At the scalar-relativistic MP2 level, an isolated pair of neutral N and Ge atoms (lowest electronic state found, relative to the separate atoms) (remark: not checked against measurements) shows a pair potential V(r) at r = 0.4 Å of 888.6 eV, a pair potential V(r) at r = 0.45 Å of 626.5 eV, a pair potential V(r) at r = 0.5 Å of 451.7 eV, a pair potential V(r) at r = 0.6 Å of 250.3 eV, a pair potential V(r) at r = 0.7 Å of 148.3 eV and a pair potential V(r) at r = 0.8 Å of 90.22 eV.

According to scalar-relativistic CCSD(T), an isolated pair of neutral H and Bi atoms (lowest electronic state found, relative to the separate atoms) (remark: not checked against measurements) has a pair potential V(r) at r = 0.3 Å of 568.2 eV, a pair potential V(r) at r = 0.35 Å of 395.1 eV, a pair potential V(r) at r = 0.4 Å of 281.5 eV and a pair potential V(r) at r = 0.45 Å of 204.6 eV.

According to scalar-relativistic LDA, the isolated neutral Kr–Hf diatomic system (lowest electronic state found, relative to the separate atoms) (remark: not checked against measurements; lacks spin-orbit coupling, which matters here) has a pair potential V(r) at r = 1.1 Å of 138.7 eV, a pair potential V(r) at r = 1.2 Å of 92.04 eV, a pair potential V(r) at r = 1.3 Å of 61.34 eV, a pair potential V(r) at r = 1.4 Å of 41.32 eV, a pair potential V(r) at r = 1.5 Å of 28.00 eV and a pair potential V(r) at r = 1.6 Å of 19.01 eV.

At the scalar-relativistic Hartree-Fock level, an isolated pair of neutral Mn and La atoms (lowest electronic state found, relative to the separate atoms) (remark: not checked against measurements) shows a pair potential V(r) at r = 0.7 Å of 663.2 eV, a pair potential V(r) at r = 0.8 Å of 403.8 eV, a pair potential V(r) at r = 0.9 Å of 245.4 eV, a pair potential V(r) at r = 1 Å of 152.1 eV, a pair potential V(r) at r = 1.1 Å of 97.19 eV and a pair potential V(r) at r = 1.2 Å of 63.87 eV.

At the scalar-relativistic LDA level, the isolated neutral Cl–Nb diatomic system (lowest electronic state found, relative to the separate atoms) (remark: not checked against measurements) shows a pair potential V(r) at r = 2 Å of -4.610 eV.

At the scalar-relativistic MP2 level, the isolated neutral Ne–W diatomic system (lowest electronic state found, relative to the separate atoms) (remark: not checked against measurements) shows a pair potential V(r) at r = 0.7 Å of 327.9 eV.

At the scalar-relativistic Hartree-Fock level, the isolated neutral He–Li diatomic system (lowest electronic state found, relative to the separate atoms) (remark: not checked against measurements) shows a pair potential V(r) at r = 0.6 Å of 23.08 eV, a pair potential V(r) at r = 0.7 Å of 14.27 eV, a pair potential V(r) at r = 0.8 Å of 8.852 eV, a pair potential V(r) at r = 0.9 Å of 5.524 eV, a pair potential V(r) at r = 1 Å of 3.485 eV and a pair potential V(r) at r = 1.1 Å of 2.240 eV.

According to scalar-relativistic ωB97M-V, the isolated neutral Rh–Pd diatomic system (lowest electronic state found, relative to the separate atoms) (remark: not checked against measurements) has a pair potential V(r) at r = 1.4 Å of 31.59 eV, a pair potential V(r) at r = 1.5 Å of 19.63 eV, a pair potential V(r) at r = 1.6 Å of 11.83 eV, a pair potential V(r) at r = 1.8 Å of 3.532 eV, a pair potential V(r) at r = 2 Å of 0.474 eV and a pair potential V(r) at r = 2.2 Å of -0.464 eV.

According to scalar-relativistic Hartree-Fock, the isolated neutral Se–Pb diatomic system (lowest electronic state found, relative to the separate atoms) (remark: not checked against measurements) has a pair potential V(r) at r = 0.8 Å of 634.7 eV, a pair potential V(r) at r = 0.9 Å of 391.5 eV and a pair potential V(r) at r = 1 Å of 244.5 eV.

At the scalar-relativistic LDA level, the isolated neutral S–La diatomic system (lowest electronic state found, relative to the separate atoms) (remark: not checked against measurements) shows a pair potential V(r) at r = 0.6 Å of 894.7 eV, a pair potential V(r) at r = 0.7 Å of 534.7 eV, a pair potential V(r) at r = 0.8 Å of 342.7 eV, a pair potential V(r) at r = 0.9 Å of 230.6 eV, a pair potential V(r) at r = 1 Å of 155.5 eV and a pair potential V(r) at r = 1.1 Å of 104.5 eV.

At the scalar-relativistic CCSD(T) level, an isolated pair of neutral Si and Sb atoms (lowest electronic state found, relative to the separate atoms) (remark: not checked against measurements) shows a pair potential V(r) at r = 0.25 Å of 7656.7 eV, a pair potential V(r) at r = 0.3 Å of 5107.6 eV, a pair potential V(r) at r = 0.35 Å of 3546.3 eV, a pair potential V(r) at r = 0.45 Å of 1804.7 eV, a pair potential V(r) at r = 0.5 Å of 1337.2 eV and a pair potential V(r) at r = 0.6 Å of 789.6 eV.

At the scalar-relativistic MP2 level, an isolated pair of neutral P and I atoms (lowest electronic state found, relative to the separate atoms) (remark: not checked against measurements) shows a pair potential V(r) at r = 0.45 Å of 1962.8 eV, a pair potential V(r) at r = 0.5 Å of 1469.2 eV, a pair potential V(r) at r = 0.6 Å of 879.8 eV, a pair potential V(r) at r = 0.7 Å of 532.7 eV, a pair potential V(r) at r = 0.8 Å of 330.5 eV and a pair potential V(r) at r = 0.9 Å of 214.5 eV.

According to scalar-relativistic Hartree-Fock, the isolated neutral Mn–Zn diatomic system (lowest electronic state found, relative to the separate atoms) (remark: not checked against measurements) has a pair potential V(r) at r = 2 Å of 3.135 eV, a pair potential V(r) at r = 2.2 Å of 1.904 eV, a pair potential V(r) at r = 2.4 Å of 1.193 eV, a pair potential V(r) at r = 2.6 Å of 0.723 eV and a pair potential V(r) at r = 2.8 Å of 0.466 eV.

According to scalar-relativistic CCSD(T), an isolated pair of neutral Zn and Ge atoms (lowest electronic state found, relative to the separate atoms) (remark: not checked against measurements) has a pair potential V(r) at r = 1.3 Å of 25.00 eV, a pair potential V(r) at r = 1.4 Å of 16.00 eV, a pair potential V(r) at r = 1.5 Å of 10.16 eV, a pair potential V(r) at r = 1.6 Å of 6.321 eV, a pair potential V(r) at r = 1.8 Å of 1.848 eV and a pair potential V(r) at r = 2 Å of 0.053 eV.

According to scalar-relativistic CCSD(T), the isolated neutral Mg–As diatomic system (lowest electronic state found, relative to the separate atoms) (remark: not checked against measurements; less sure, as one determinant describes the pair poorly) has a pair potential V(r) at r = 0.2 Å of 7592.4 eV and a pair potential V(r) at r = 2.2 Å of 0.140 eV.

At the scalar-relativistic r²SCAN level, the isolated neutral Ca–Mo diatomic system (lowest electronic state found, relative to the separate atoms) (remark: not checked against measurements) shows a pair potential V(r) at r = 0.6 Å of 855.5 eV, a pair potential V(r) at r = 0.7 Å of 517.2 eV, a pair potential V(r) at r = 0.8 Å of 311.2 eV, a pair potential V(r) at r = 0.9 Å of 189.3 eV, a pair potential V(r) at r = 1 Å of 120.0 eV and a pair potential V(r) at r = 1.1 Å of 77.10 eV.